Calculated properties

At the r2SCAN level, Ca$_{3}$GeSe$_{4}$ (Pmmm, no. 47) (remark: doubtful) shows a mean electron effective mass of 0.17 electron masses. At the PBE+D3(BJ) level, rocksalt sodium bromide ((001)-plane biaxial strain: -2.4%) shows a mean electron effective mass of 0.31 electron masses. At the PBEsol level, CaHfO2F2 (R3m) shows a mean electron effective mass of 1.61 electron masses. At the PBEsol level, BiMgSbSe$_{4}$ (C2/m, no. 12) (+2% uniaxial strain parallel to [100]) (remark: doubtful: the differences between the cells may be largely numerical noise or rounding) shows a mean electron effective mass of 0.27 electron masses. According to PBE+D3, laffittite (AgAsHgS$_{3}$) ((001)-plane biaxial strain: +0.5%) has a mean electron effective mass of 0.54 electron masses. At the PBE level, Al$_{2}$BiLaO$_{6}$ (I-42m, no. 121) shows a mean electron effective mass of 0.28 electron masses. According to r2SCAN, Ba$_{2}$O$_{6}$SnTi (P4/mmm, no. 123) has a mean electron effective mass of 0.39 electron masses. According to PBE+D3(BJ), ordered In$_{0.25}$Ga$_{0.75}$Te (P3m1, no. 156) (remark: doubtful: the gap is so narrow that the bands may be inverted) has a mean electron effective mass of 0.34 electron masses. At the PBEsol level, Au$_{4}$FP (P-43m, no. 215) shows a mean electron effective mass of 0.14 electron masses. According to r2SCAN, cadmium sulfide (CdS) (P3m1, no. 156) has a mean electron effective mass of 0.15 electron masses. In the lab, CdS (wurtzite, P63mc) shows an electron mass of 0.21 m_e (300 K). At the LAK level, N$_{7}$Sc$_{4}$Y$_{3}$ (Cm, no. 8) (remark: doubtful) shows a mean electron effective mass of 0.26 electron masses. At the PBE level, ordered Ga$_{0.75}$Al$_{0.25}$N (Pm, no. 6) ((001)-plane biaxial strain: -3%) shows a mean electron effective mass of 0.22 electron masses.